Computed values

haydeeite (MgH6Cu3O6Cl2), neutral Vac_O defect, 36-atom cell by PBE0-1/3 (remark: doubtful) -> theoretical maximum gap around the Fermi energy 3.167 eV
wurtzite MgSe (P63mc), S substituting for Se, 1 in 18 by HSE06@PBE -> theoretical maximum gap around the Fermi energy 3.669 eV, theoretical electronic gap between occupied and empty levels 3.669 eV; vs expt.: undoped MgSe (zinc blende, F-43m): band gap 4.05 eV (300 K)
ordered MgPb2S2.5Se0.5 (#25), neutral Pb_Mg defect (next to 4 S and 2 Se), 24-atom cell by LAK -> theoretical maximum gap around the Fermi energy 0.987 eV, theoretical electronic gap between occupied and empty levels 0.987 eV
Sr2Ag2ZrS5 (#12), neutral Vac_Sr defect, 30-atom cell by HSE06 -> theoretical maximum gap around the Fermi energy 1.175 eV, theoretical electronic gap between occupied and empty levels 0.211 eV
TlSe-type KInS2, Si_In defect, 1 in 8 by LDA -> theoretical maximum gap around the Fermi energy 1.870 eV, theoretical electronic gap between occupied and empty levels 0.000 eV
BaAu2SiSe4 (#23), Sn_Si defect, 1 in 4 by HISS -> theoretical maximum gap around the Fermi energy 1.828 eV, theoretical electronic gap between occupied and empty levels 1.828 eV
CsAuZnTe2 (#12), Hg_Zn defect, 1 in 6 by PBEsol+D3(BJ) -> theoretical maximum gap around the Fermi energy 1.124 eV, theoretical electronic gap between occupied and empty levels 1.124 eV
ordered K1.5Na0.5CuAs (#6), neutral Vac_Na defect, 32-atom cell by HSE06 -> theoretical maximum gap around the Fermi energy 1.653 eV, theoretical electronic gap between occupied and empty levels 0.000 eV
CsAlH2 (Cmcm) by PBEsol -> theoretical maximum gap around the Fermi energy 0.830 eV, theoretical electronic gap between occupied and empty levels 0.830 eV
SbAsTe3 (#62), Bi_Te defect (next to 1 As and 2 Sb), 1 in 24 by HSE06+D3(BJ) -> theoretical maximum gap around the Fermi energy 0.386 eV, theoretical electronic gap between occupied and empty levels 0.000 eV
Ba2FeGe2O7 (#113), neutral Vac_O defect (next to 1 Ge), 48-atom cell by HSE06 (remark: doubtful) -> theoretical maximum gap around the Fermi energy 2.301 eV
AgInSnTe4 (#82), S_Te defect, 1 in 20 by HSE06 -> theoretical maximum gap around the Fermi energy 1.431 eV, theoretical electronic gap between occupied and empty levels 1.431 eV
PdS (#131) by ωB97X -> theoretical maximum gap around the Fermi energy 5.270 eV, theoretical electronic gap between occupied and empty levels 5.270 eV; vs expt.: PdS (P42/m): band gap 1.6 eV (approximate, n-type)
beta-Ge3N4 (P63/m), Ni substituting for Ge, 16.7% Ni by B3PW91 (remark: doubtful) -> theoretical maximum gap around the Fermi energy 0.219 eV
NaScAs2O7 (C2) by HSE06 -> theoretical maximum gap around the Fermi energy 5.930 eV, theoretical electronic gap between occupied and empty levels 5.930 eV
MgBe2Se3 (#9), S_Se defect (next to 3 Be and 1 Mg), 16.7% S by r2SCAN -> theoretical maximum gap around the Fermi energy 3.123 eV, theoretical electronic gap between occupied and empty levels 3.123 eV